Computed values

## monoclinic Si11Ge (space group C2, No. 5)
DFT (PBEsol) results
mean atomic volume: 18.1 Å³/atom

## monoclinic AuGaS2 (space group Cc, No. 9)
PET-MAD-S 1.6+D3(BJ) (machine-learned potential) results
VRH shear modulus G: 18.83 GPa
Young's modulus (Voigt–Reuss–Hill average): 48.18 GPa
ν (Hill average): 0.279
speed of sound (longitudinal, polycrystalline): 3.070 km/s
speed of sound (shear waves, polycrystal): 1.699 km/s
ΘD (elastic): 204.1 K

## trigonal Ca2MgCu2 (space group P-3m1, No. 164)
AM05 results
density of states N(E) averaged over approximately EF ± 0.4 eV: 0.680 states/eV per atom

## BaCu2GaS4 (space group I-42m)
optB88-vdW results
density of states N(E) averaged over approximately EF ± 0.4 eV: 0.429 states/eV per atom

## triclinic MgZnPb6S8 (space group P-1, No. 2)
SOGGA results
remark: doubtful: it includes the strain energy of another functional's geometry
alloy formation enthalpy from the C2/m parent compounds MgPb3S4 and ZnPb3S4: 1.180 meV/atom

## triclinic Ta3Ti2VC6 (space group P-1, No. 2)
DFT (PBEsol) results
density of states N(E) averaged over approximately EF ± 0.4 eV: 0.352 states/eV per atom

## U2RhC2 (space group I4/mmm), B substituting for C, 1 in 10
MACE-MPA-0 (machine-learned potential) results
substitution energy: 1.13 eV

## tetragonal BaGa4 (space group I4/mmm, No. 139)
r2SCAN meta-GGA results
formation enthalpy: -0.51 eV atom⁻¹